Simulation summary

gas-phase reaction Si(CH3)2(N(CH3)2)2 + HOSiH2OSiH2OH → Si(CH3)2(N(CH3)2)(OSiH2OSiH2OH) + HN(CH3)2, second reactant: a molecular model of a pair of neighbouring silanols; surface modeled: silica by PW6B95-D3(BJ)//ωB97X-D3(BJ) (remark: not checked against measurements; a proton relay through the neighboring OH wasn't searched, and can be far lower; part of the path wasn't followed, so the barrier may be higher) → enthalpy of activation at 298 K (singlet pathway, from separated reactants) 20.0 kJ mol⁻¹
the gas-phase reaction B(OMe)3 + H2S → B(OMe)2(SH) + MeOH by ωB97M(2)//PBE0-D3(BJ) (remark: not checked against measurements; the barrier from the reactants' complex may be much higher) → enthalpy of activation at 298 K (one step, relative to separated reactants) 120.8 kJ mol⁻¹
gas-phase reaction P(OiPr)3 + H2O → P(OH)(OiPr)2 + iPrOH by PBE0-D3(BJ) (remark: not checked against measurements; the barrier from the reactants' complex may be much higher) → enthalpy of activation at 298 K (one step, relative to separated reactants) 155.8 kJ mol⁻¹, entropy of the transition state relative to the separated reactants at 298 K and 1 bar, single step -166 J/(mol K)
the gas-phase reaction MoCpMe(CO)3 + SiH4 → MoCpH(CO)3 + SiH3Me by r²SCAN-D4//PBE0-D3(BJ) (remark: not checked against measurements; oxidative addition wasn't searched) → enthalpy of activation at 298 K (one step, relative to separated reactants) 181.4 kJ mol⁻¹
gas-phase reaction Ge(OEt)4 + NH3 → Ge(NH2)(OEt)3 + EtOH by ωB97M(2)//PBE0-D3(BJ) (remark: not checked against measurements; the barrier from the reactants' complex may be much higher) → enthalpy of activation at 298 K (one step, relative to separated reactants) 75.7 kJ mol⁻¹
the gas-phase reaction SnMe4 + NH3 → SnMe3(NH2) + CH4 by ωB97M(2)//PBE0-D3(BJ) (remark: not checked against measurements; the barrier from the reactants' complex may be much higher) → enthalpy of activation at 298 K (one step, relative to separated reactants) 176.8 kJ mol⁻¹
gas-phase reaction Bi(OtBu)3 → Bi(OH)(OtBu)2 + Me2C=CH2 by ωB97M(2)//PBE0-D3(BJ) (remark: not checked against measurements) → ΔH^‡(298 K), single step 230.7 kJ mol⁻¹
gas-phase reaction WO2Cl2 + H2 → WO2HCl + HCl by PBE0-D3(BJ) (remark: not checked against measurements) → enthalpy of activation at 298 K (one step, relative to separated reactants) 135.6 kJ mol⁻¹, entropy of the transition state relative to the separated reactants at 298 K and 1 bar, single step -112 J/(mol K)
gas-phase reaction AlMe2(OiPr) + HF → AlMeF(OiPr) + CH4 by ωB97M-V//PBE0-D3(BJ) (remark: not checked against measurements; the reactants first form a complex; the barrier from the reactants' complex may be much higher) → enthalpy of activation at 298 K (one step, relative to separated reactants) -20.2 kJ mol⁻¹, activation Gibbs energy ΔG‡ at 298 K and 1 bar for a single step, with separated reactants as the zero of energy 24 kJ mol⁻¹, activation Gibbs energy ΔG‡ at 500 K and 1 bar for a single step, with separated reactants as the zero of energy 54 kJ mol⁻¹, activation Gibbs energy ΔG‡ at 700 K and 1 bar for a single step, with separated reactants as the zero of energy 84 kJ mol⁻¹
gas-phase reaction HN(CH3)2 + cyclo[NHSiH2NHSiH2] → CH3N(CH3)SiH2NHSiH2NH2, second reactant: a molecular model of a silazane ring of two Si; surface modeled: silicon nitride by r²SCAN-D4//ωB97X-D3(BJ) (remark: not checked against measurements; a structure keeps a stray imaginary mode) → enthalpy of activation at 298 K (singlet pathway, from separated reactants) 21.2 kJ mol⁻¹
gas-phase reaction SiH3(vinyl) → SiH2 + C2H4 by ωB97M-V//PBE0-D3(BJ) (remark: not checked against measurements) → ΔH^‡(298 K), single step 279.4 kJ mol⁻¹, Gibbs activation energy of the one-step reaction at 298 K and 1 bar 278 kJ mol⁻¹, Gibbs activation energy of the one-step reaction at 500 K and 1 bar 278 kJ mol⁻¹, Gibbs activation energy of the one-step reaction at 700 K and 1 bar 277 kJ mol⁻¹
gas-phase reaction ScH3 + NH3 → ScH2(NH2) + H2 by CCSD(T)//PBE0-D3(BJ) (remark: not checked against measurements; the reactants first form a complex; the barrier from the reactants' complex may be much higher) → enthalpy of activation at 298 K (one step, relative to separated reactants) -82.1 kJ mol⁻¹
gas-phase reaction Ru(dmpd)2 + Si(OH)4 → Ru(OSi(OH)3)(dmpd) + Hdmpd, second reactant: a molecular model of a silanol, in a model with no Si-H; surface modeled: silica; Hdmpd: 2,4-dimethyl-1,3-pentadiene, dmpd: 2,4-dimethylpentadienyl by PW6B95-D3(BJ)//ωB97X-D3(BJ) (remark: not checked against measurements; the saddle lies below the separated products; part of the path wasn't followed, so the barrier may be higher) → enthalpy of activation at 298 K (singlet pathway, from separated reactants) 54.4 kJ mol⁻¹
gas-phase reaction Ge(OtBu)2 → Ge(OH)(OtBu) + Me2C=CH2 by ωB97M(2)//PBE0-D3(BJ) (remark: not checked against measurements) → ΔH^‡(298 K), single step 233.5 kJ mol⁻¹
gas-phase reaction HfI4 + Si(NH2)(OSiH3)3 → Hf(NHSi(OSiH3)3)I3 + HI, second reactant: a molecular model of an amino group on oxide; surface modeled: silicon oxynitride by PW6B95-D3(BJ)//ωB97X-D3(BJ) (remark: not checked against measurements; the saddle lies below the separated products; another of the model's groups binds in the highest saddle, which may lie too low) → enthalpy of activation at 298 K (singlet pathway, from separated reactants) -0.5 kJ mol⁻¹
the gas-phase reaction Rh(Me-amd)3 + H2 → RhH(Me-amd)2 + HMe-amd, Me-amd: N,N'-dimethylacetamidinato by PBE0-D3(BJ) (remark: not checked against measurements; oxidative addition wasn't searched) → enthalpy of activation at 298 K (one step, relative to separated reactants) 87.9 kJ mol⁻¹, entropy of the transition state relative to the separated reactants at 298 K and 1 bar, single step -134 J/(mol K)